We ran PBEsol+SOC on Mn2RhB2 (Cmmm, no. 65) and found that its density of states within about 0.2 eV of the Fermi level is 0.675 states/eV per atom, its largest spin moment on one atom is 2.542 μB and its largest orbital moment on one atom, in size is 0.032 μB.
We ran HSE06 on SrFeCoSi2 (I-4m2, no. 119) (+2.25% biaxial strain in the (001) plane, other dimensions held) and found that its density of states within about 0.2 eV of the Fermi level is 0.289 states/eV per atom, its energy relative to the unstrained cell is 15.22 meV/atom and its mean in-plane stress, positive in tension is 6.218 GPa.
When BaAu (R-3m) is calculated with BEEF-vdW (remark: doubtful), the density of states within about 0.2 eV of the Fermi level is 0.597 states/eV per atom, the mean Fermi velocity is 3.815 10⁵ m/s, the Drude plasma energy (mean over directions) is 2.686 eV and the Drude plasma energy (along c) is 2.644 eV.
We ran OFR2 on BaAgGa3 (I4mm) and found that its density of states within about 0.2 eV of the Fermi level is 0.414 states/eV per atom.
We ran LAK on ordered W0.5Mo0.5Rh (Pmmm, no. 47) and found that its density of states within about 0.2 eV of the Fermi level is 0.483 states/eV per atom.
When TiRuNiZn (Pmmm, no. 47) is calculated with LDA, the density of states within about 0.2 eV of the Fermi level is 0.209 states/eV per atom and the mean Fermi velocity is 3.638 10⁵ m/s.
When NiCu2Si (I-4m2, no. 119) is calculated with r2SCAN, the density of states within about 0.2 eV of the Fermi level is 0.396 states/eV per atom, the mean Fermi velocity is 7.382 10⁵ m/s, the shear modulus (Hill average) is 51.48 GPa, the Young's modulus (Hill average) is 141.7 GPa, the elastic constant C11 is 236.1 GPa and the elastic constant C12 is 148.6 GPa.
We ran r2SCAN on W2VC2Si (Amm2, no. 38) and found that its density of states within about 0.2 eV of the Fermi level is 0.495 states/eV per atom, its Drude plasma energy (mean over directions) is 2.994 eV and its resistivity times mean free path, ρλ (mean over directions) is 17.94 10⁻¹⁶ Ω m².